We ran r2SCAN on an Al atom occupying a Hf lattice site paired with a S atom occupying an O lattice site in monoclinic HfO$_{2}$ (P2$_{1}$/c, No. 14) (charge +3, at a 3-fold site of O, C1 symmetry) and found that its mean S–O distance (defect S to 2 O neighbours) is 1.584 Å and its net μ$_{spin}$ is 0 Bohr magnetons. We ran ωB97M-V//ωB97X-D3(BJ) on the gas-phase protolysis Al(CH3CH(CH3)O)(CH3)Cl + HCl → Al(CH3CH(CH3)O)Cl2 + CH4 and found that its ΔH$_{rxn}$ at 298 K is -141.6 kJ mol⁻¹, its Gibbs free energy of reaction at 100 °C and 1 bar is -137.3 kJ mol⁻¹, its Gibbs free energy of reaction at 200 °C and 1 bar is -136.1 kJ mol⁻¹, its Gibbs free energy of reaction at 300 °C and 1 bar is -134.8 kJ mol⁻¹ and its Gibbs free energy of reaction at 400 °C and 1 bar is -133.3 kJ mol⁻¹. When a 3-atom tin cluster on oxygen-covered W(110) (1/2 monolayer, three-fold hollows, 2×1) (lowest form found, unreacted with the surface) is calculated with RPBE (remark: the same calculation in r2SCAN+rVV10 missed its lab check), the energy per atom to break the cluster up completely into isolated adatoms on the surface is -0.03 eV, the ΔE for detaching one adatom to infinite separation on the surface is -0.10 eV and the energy released per atom on forming the adsorbed cluster from free gas-phase atoms (positive if exothermic) is 2.79 eV. When a W atom (bonded to 1 H at 1.87 Å, 2 O at 2.03 to 2.08 Å and 6 W at 2.72 to 3.27 Å; bonded to the added H; in the electrode's outer plane that the polarization points away from) at interstitial H (0.9 Å outside the electrode's outer plane that the polarization points away from) in a stack of orthorhombic-phase Hf$_{0.5}$Zr$_{0.5}$O$_{2}$ layer contacted on both sides by W(001), with oxygen added at 6.0 atoms nm⁻² is calculated with LAK ΔSCF on r²SCAN geometries (remark: atoms' shifts narrowly missed their lab check; one small model of the interface; the stack has a lower, rebuilt form), the W 4f7/2 XPS peak position in binding energy (E$_{F}$ = 0, calibrated to one measured peak) is 31.57 eV and the W 4f core-level shift relative to the mean binding energy inside the defect-free electrode is 0.54 eV.